Calculated properties

compound & system & method & remark & result \\
\hline
Pt(CH3)3Cp adsorbed on Si-terminated PtSi(011) (axes b < a < c) & - & rev-vdW-DF2 & - & ΔE_ZPE upon adsorption 0.02 eV; net atoms-in-molecules (AIM) charge of the adsorbate 0.04 e; work function change upon adsorption at one adsorbate per 1.58 nm² -1.06 eV; harmonic ν_max of the adsorbate 3149 cm⁻¹ \\
AlH3(N(CH3)3) adsorbed on Al/Rh-terminated RhAl(110) & - & rev-vdW-DF2 & - & ΔE_ZPE upon adsorption 0.02 eV; net atoms-in-molecules (AIM) charge of the adsorbate 0.65 e; work function change upon adsorption at one adsorbate per 1.01 nm² -1.64 eV; harmonic ν_max of the adsorbate 3047 cm⁻¹ \\
Ru(dmpd)2 adsorbed on Ru(10-15) & dmpd: 2,4-dimethylpentadienyl & rev-vdW-DF2 & some starts fell apart, so it may be short-lived & ΔE_ZPE upon adsorption -0.27 eV; net atoms-in-molecules (AIM) charge of the adsorbate -0.94 e; work function change upon adsorption at one adsorbate per 1.69 nm² -0.90 eV; harmonic ν_max of the adsorbate 3102 cm⁻¹ \\
AlH3(N(CH3)3) adsorbed on Al/Sc-terminated Al3Sc(111) & - & rev-vdW-DF2 & some starts fell apart, so it may be short-lived & ΔE_ZPE upon adsorption 0.03 eV; net atoms-in-molecules (AIM) charge of the adsorbate -0.37 e; work function change upon adsorption at one adsorbate per 1.16 nm² -1.22 eV; harmonic ν_max of the adsorbate 3043 cm⁻¹ \\